First-principles data

cubic CaB6 (Pm-3m) by PBEsol → G_VRH 83.46 GPa, Young's modulus (Voigt–Reuss–Hill average) 211.8 GPa, c11 440.2 GPa, c12 8.69 GPa, c44 38.59 GPa; vs lab value: Young's modulus 451 GPa (CaB6 type)
hexagonal LiLa2ZnGa2 (P-6m2) by MACE-MPA-0 (machine-learned potential) (remark: doubtful: it relaxed to a cell whose proportions differ from the given one's by over 8%) → G_VRH 27.70 GPa, Young's modulus (Voigt–Reuss–Hill average) 68.79 GPa, c11 103.0 GPa, c12 30.86 GPa, c13 28.94 GPa, c33 46.50 GPa